Simulation summary

r²SCAN run on calcium zirconium nitride (CaZr3N4) (Pm-3m) finished: V/N = 12.4 A^3/atom
r²SCAN+rVV10 run on indium bismuth telluride (In4BiTe2) (I41/amd), (312) slab finished: surface energy σ = 0.37 J/m2